Simulation summary

spin-polarized r2SCAN+rVV10 on geometries relaxed without spin predicts that a short-circuited RuAl(110)/wurtzite AlN(0001)/RuAl(110) capacitor (8 cation planes thick, CsCl-type RuAl strained to fit the film, abrupt single-domain model, polarized from bottom to top, with one N vacancy in the outermost layer at the top interface, one per 83 Å², neutral cell) (remark: not checked against measurements; the electrode is strained by up to 6.2%; an electrode reconstructed) has a vacancy creation energy referred to N2 at 0 K, with no correction of 3.11 eV.